With r2SCAN with half a core hole, we obtain for an O atom (neighbours Ga at 1.88 Å (which has 4 O), In at 2.12 Å (5 O), In at 2.18 Å (5 O); 2.89 Å from the defect) at an O vacancy (charge +2; the missing O was bonded to 3 In; nearest metals In at 2.3 Å, In at 2.4 Å, In at 3.0 Å, Ga at 3.5 Å and In at 3.6 Å) in low-density non-crystalline InGaZnO₄ (mass density 5.53 g/cm³) (1 eV broadening, energies calibrated against the measured ZnO peak) (remark: such values missed their lab check; a learned potential made the glass; includes a lasting rearrangement of the glass) an O K-edge onset energy (σ = 0.25 Mb) of 530.66 eV, an absorption-weighted mean photon energy ⟨E⟩ at the O K edge from 528 to 548 eV of 538.36 eV, an E_peak (O K-edge XAS, peak 1 of 2) of 533.8 eV and an energy position of oxygen K-edge XANES peak 2 of 2 of 538.4 eV.